Calculated properties

When the gas-phase protolysis TiCpCl3 + N2H4 → Ti(NH2NH)CpCl2 + HCl is calculated with r2SCAN-D4//ωB97X-D3(BJ) (remark: the same calculation in ωB97M-V missed its lab check on activation energies; one step's saddle wasn't found in DFT), the relative enthalpy ΔH of the singlet TS in step 1 of 2 at 298 K (separated reactants as zero) is -1.8 kJ mol⁻¹.

When a B_N-N_B pair in h-BN in P6_3/mmc, #194 (at the measured lattice, charge +1, spin 1/2, about Cs symmetry, nucleus: B with 2 N at 1.38 to 1.41 Å and 1 B at 1.69 Å, 2.41 Å from the atom with the most spin) is calculated with HSE (remark: in a test radical the isotropic part was over 25% off the all-electron value), the principal ¹¹B hyperfine coupling constant of smallest magnitude is -5.57 MHz, the intermediate-magnitude principal value of the ¹¹B hyperfine tensor is -7.66 MHz, the ¹¹B principal hyperfine component A_zz (largest in magnitude) is -12.0 MHz and the core spin-polarisation contribution to the ¹¹B Fermi contact term is -0.53 MHz.

We ran LAK on r2SCAN geometries on an In atom (neighbours O at 2.02, 2.08, 2.20 and 2.24 Å; H at 2.28 Å; nearest metal In at 3.03 Å; 2.13 Å from the defect) at an O vacancy holding one H (charge 0; as H on metal; the missing O was bonded to 3 In and 1 Zn; nearest metals In at 2.0 Å, In at 2.1 Å, In at 2.4 Å, Zn at 2.5 Å and Zn at 3.5 Å) in amorphous oxide with a metal composition of In:Ga:Zn = 2:1:1 (remark: not checked against measurements; a learned potential made the glass; it may ionize in a larger cell; the isotropic part lacks core polarization; this form is never the stable one in HSE06) and found that its isotropic hyperfine parameter a for In-115 is 968 MHz, its A_min(¹¹⁵In) (hyperfine principal value of smallest magnitude) is 923 MHz, its principal hyperfine parameter A_ii of ¹¹⁵In (second largest in magnitude) is 931 MHz and its ¹¹⁵In HFCC (largest-magnitude principal component) is 1050 MHz.

We ran harmonic transition-state theory on rev-vdW-DF2 on the reaction CH2OH* → CH2* + OH* on Al/Cu-terminated η2-CuAl(001) (axes b < c < a) (remark: this method missed its lab check on barriers) and found that its log10 of the rate constant of the forward reaction in s⁻¹ at 200 °C is 7.5, its log10 of the rate constant of the forward reaction in s⁻¹ at 300 °C is 8.7, its log10 of the rate constant of the forward reaction in s⁻¹ at 400 °C is 9.5 and its log10 of the reverse rate coefficient in s⁻¹ per surface site at 300 °C, for unit coverages of the reacting species is -2.0.